First-principles data

## a free-standing (0001) film of 2 cation layers cut from wurtzite (P63mc) AlN, bare, faces named by its polarization as cut
r2SCAN+rVV10 results
remark: not checked against measurements; the film left that phase as it relaxed, and what it became depends on the search
mean bond length of N bound to 4 cations (at the polarization's positive face): 1.88 Å
mean Bader charge of N bound to 4 cations (at the polarization's positive face): -2.41 e

## freestanding Hf$_{0.5}$Zr$_{0.5}$O$_{2}$ membrane with (111) faces and 5 cation layers, derived from the monoclinic P21/c polymorph, alternate-plane Hf/Zr ordering, N-for-O substitution at 1 × (2 for 3) per 49 Å² of each face
r2SCAN+rVV10 results
remark: not checked against measurements
mean bond length of N bound to 4 cations (at the face with the lower vacuum level): 2.14 Å
mean Bader charge of N bound to 4 cations (at the face with the lower vacuum level): -1.70 e
mean bond length of O bound to 2 cations (at the face with the lower vacuum level): 2.05 Å
mean Bader charge of O bound to 2 cations (at the face with the lower vacuum level): -1.32 e
mean bond length of O bound to 3 cations (at the face with the lower vacuum level): 2.18 Å
mean Bader charge of O bound to 3 cations (at the face with the lower vacuum level): -1.35 e